DFT results

BaIn4Sb2 (C2/m)
functional: PET-MAD-S 1.6 (machine-learned potential)
Voigt–Reuss–Hill shear modulus: 13.76 GPa
Hill-averaged Young's modulus: 35.34 GPa
Hill-averaged Poisson ratio: 0.284
longitudinal sound speed in the polycrystalline material: 2.674 km/s
transverse sound velocity vt of the polycrystalline aggregate: 1.467 km/s
Debye temperature ΘD from the average sound velocity: 154.7 K

Ti2Ag5 (I4/mmm), (110)-oriented surface, 6.1 Å slab
functional: r2SCAN meta-GGA
E_vac − EF: 4.1 eV

BaCu4Se3 (Cmcm), As substituting for Se (6-fold site), 1 in 12
functional: r2SCAN meta-GGA
lattice constant a: 4.077 Å
unit-cell parameter b: 15.17 Å
lattice constant c: 10.32 Å
mean dopant–neighbour distance over the 6 closest atoms: 2.453 Å
ΔV/V (per-atom volumes): -0.334 %

CsClF (I4/mmm)
functional: DFT (PBEsol)
remark: doubtful
reciprocal of the direction-averaged inverse hole effective mass: 4.385 mₑ